Simulation summary

orthorhombic NbW3 intermetallic (Cmmm, No. 65)
functional: r2SCAN
cell volume per atom: 16 Å^3/atom